m-zirconium(IV) oxide, defect pair of C replacing O and Ge replacing Zr, charge -2, at a 4-fold site of O, C1 symmetry, atom: the defect's C, with 1 Ge, 3 Zr and 2 O as neighbours by DFT (r2SCAN) → on-site force constant along the stiffest axis (all other atoms fixed) 25.8 eV/Å², intermediate principal value of the onsite force-constant tensor Φ_ii (all other atoms clamped) 14.4 eV/Å², minimum principal value of the onsite force-constant tensor Φ_ii (all other atoms clamped) 11.0 eV/Å²
TiSi(210) slab with one Br atom substituted at the Si site 0.7 Å below its Si/Ti-terminated surface, setting with a > c > b, off-site relaxation of Br by rev-vdW-DF2 (remark: this method missed its lab check on pure metals) → E_sub (Br from HBr(g) − ½H2(g), Si to Si(s)) 0.07 eV, E_seg (vs. equivalent site 5.0 Å deep, negative when this site is preferred) -2.79 eV